Calculated properties

| Compound | Theory | Remark | Result |
|---|---|---|---|
| an interstitial H2 molecule in amorphous In-Ga-Zn oxide (In:Ga:Zn = 4:2:3) | DD-PBE0 | a learned potential made the glass; not checked against measurements | scatter (one standard deviation) among sites beside voids of the lowest single-step reaction barrier from H2 to one H on a metal atom and an OH group in charge state 0 0.08 eV; scatter (one standard deviation) among sites beside voids of the barrier for the easiest single jump of H2 to another position in charge state 0 0.71 eV |
| an interstitial H2 molecule in amorphous In-Ga-Zn oxide (In:Ga:Zn = 1:4:1) | DD-PBE0 | a learned potential made the glass; not checked against measurements | scatter (one standard deviation) among sites beside voids of the barrier for the easiest single jump of H2 to another position in charge state 0 0.54 eV; scatter (one standard deviation) among sites beside voids of the lowest single-step reaction barrier from H2 to one H on a metal atom and an OH group in charge state 0 0.33 eV |
| (H2)_i in low-density a-InGaZnO4 (ρ = 5.53 g cm⁻³) | HISS | a learned potential made the glass; not checked against measurements | scatter (one standard deviation) among sites beside voids of the barrier for the easiest single jump of H2 to another position in charge state 0 0.30 eV; scatter (one standard deviation) among sites beside voids of the lowest single-step reaction barrier from H2 to one H on a metal atom and an OH group in charge state 0 0.23 eV |
| molecular H2 trapped interstitially in an amorphous In/Ga/Zn oxide, In:Ga:Zn = 3:2:1 | DD-PBE0 | a learned potential made the glass; not checked against measurements | scatter (one standard deviation) among sites beside voids of the lowest single-step reaction barrier from H2 to one H on a metal atom and an OH group in charge state 0 0.16 eV; scatter (one standard deviation) among sites beside voids of the barrier for the easiest single jump of H2 to another position in charge state 0 0.44 eV |
| molecular H2 interstitial defect in amorphous GaZnO (Ga/Zn = 1/5) | HSE06 | a learned potential made the glass; not checked against measurements | scatter (one standard deviation) among sites beside voids of the lowest single-step reaction barrier from H2 to one H on a metal atom and an OH group in charge state 0 0.22 eV; scatter (one standard deviation) among sites beside voids of the barrier for the easiest single jump of H2 to another position in charge state 0 0.28 eV |
| molecular H2 trapped interstitially in an amorphous In/Ga/Zn oxide, In:Ga:Zn = 2:1:1 | DD-PBE0 | a learned potential made the glass; not checked against measurements | scatter (one standard deviation) among sites beside voids of the lowest single-step reaction barrier from H2 to one H on a metal atom and an OH group in charge state 0 0.18 eV; scatter (one standard deviation) among sites beside voids of the barrier for the easiest single jump of H2 to another position in charge state 0 0.32 eV |
| molecular H2 interstitial defect in amorphous GaZnO (Ga/Zn = 2/1) | r²SCAN | a learned potential made the glass; not checked against measurements | scatter (one standard deviation) among sites beside voids of the barrier for the easiest single jump of H2 to another position in charge state 0 0.45 eV; scatter (one standard deviation) among sites beside voids of the lowest single-step reaction barrier from H2 to one H on a metal atom and an OH group in charge state 0 0.20 eV |
| molecular H2 interstitial defect in amorphous InGaO (In/Ga = 3/1) | DD-PBE0 | a learned potential made the glass; not checked against measurements | scatter (one standard deviation) among sites beside voids of the lowest single-step reaction barrier from H2 to one H on a metal atom and an OH group in charge state 0 0.14 eV; scatter (one standard deviation) among sites beside voids of the barrier for the easiest single jump of H2 to another position in charge state 0 0.65 eV |
| molecular H2 trapped interstitially in an amorphous In/Ga/Zn oxide, In:Ga:Zn = 10:1:1 | HSE06 | a learned potential made the glass; not checked against measurements | scatter (one standard deviation) among sites beside voids of the lowest single-step reaction barrier from H2 to one H on a metal atom and an OH group in charge state 0 0.18 eV; scatter (one standard deviation) among sites beside voids of the barrier for the easiest single jump of H2 to another position in charge state 0 0.23 eV |
| molecular H2 trapped interstitially in an amorphous In/Ga/Zn oxide, In:Ga:Zn = 1:2:1 | HISS | a learned potential made the glass; not checked against measurements | scatter (one standard deviation) among sites beside voids of the lowest single-step reaction barrier from H2 to one H on a metal atom and an OH group in charge state 0 0.27 eV; scatter (one standard deviation) among sites beside voids of the barrier for the easiest single jump of H2 to another position in charge state 0 0.49 eV |
| molecular H2 trapped interstitially in an amorphous In/Ga/Zn oxide, In:Ga:Zn = 1:1:4 | HSE06 (relaxed in HSE06) | a learned potential made the glass; not checked against measurements | scatter (one standard deviation) among sites beside voids of the lowest single-step reaction barrier from H2 to one H on a metal atom and an OH group in charge state 0 0.18 eV; scatter (one standard deviation) among sites beside voids of the barrier for the easiest single jump of H2 to another position in charge state 0 0.24 eV |
| molecular H2 interstitial defect in amorphous InZnO (In/Zn = 1/2) | HSE06 (relaxed in HSE06) | a learned potential made the glass; not checked against measurements | scatter (one standard deviation) among sites beside voids of the lowest single-step reaction barrier from H2 to one H on a metal atom and an OH group in charge state 0 0.08 eV; scatter (one standard deviation) among sites beside voids of the barrier for the easiest single jump of H2 to another position in charge state 0 0.25 eV |
| molecular H2 interstitial defect in amorphous InGaO (In/Ga = 1/1) | HSE06 | a learned potential made the glass; not checked against measurements | scatter (one standard deviation) among sites beside voids of the lowest single-step reaction barrier from H2 to one H on a metal atom and an OH group in charge state 0 0.11 eV; scatter (one standard deviation) among sites beside voids of the barrier for the easiest single jump of H2 to another position in charge state 0 0.40 eV |
| molecular H2 trapped interstitially in an amorphous In/Ga/Zn oxide, In:Ga:Zn = 1:3:2 | DD-PBE0 | a learned potential made the glass; not checked against measurements | scatter (one standard deviation) among sites beside voids of the lowest single-step reaction barrier from H2 to one H on a metal atom and an OH group in charge state 0 0.17 eV; scatter (one standard deviation) among sites beside voids of the barrier for the easiest single jump of H2 to another position in charge state 0 0.29 eV |
| an interstitial H2 molecule in amorphous In-Zn oxide (In:Zn = 1:1) | HISS | a learned potential made the glass; not checked against measurements | scatter (one standard deviation) among sites beside voids of the lowest single-step reaction barrier from H2 to one H on a metal atom and an OH group in charge state 0 0.18 eV; scatter (one standard deviation) among sites beside voids of the barrier for the easiest single jump of H2 to another position in charge state 0 0.28 eV |
| molecular H2 trapped interstitially in an amorphous In/Ga/Zn oxide, In:Ga:Zn = 1:3:6 | r²SCAN | a learned potential made the glass; not checked against measurements | scatter (one standard deviation) among sites beside voids of the lowest single-step reaction barrier from H2 to one H on a metal atom and an OH group in charge state 0 0.28 eV; scatter (one standard deviation) among sites beside voids of the barrier for the easiest single jump of H2 to another position in charge state 0 0.37 eV |